Calculated properties

With r2SCAN+U, we obtain for BaScCr2O8 [P-3m1] a reflectance (450 nm) of 18 %, a reflectance (550 nm) of 14 %, a reflectance (633 nm) of 13 % and a reflectance (650 nm) of 13 %. With r2SCAN meta-GGA, we obtain for Ag2Au6Sn [C2/m] a reflectance (450 nm) of 58 %, a reflectance (550 nm) of 75 %, a reflectance (633 nm) of 78 % and a reflectance (650 nm) of 78 %.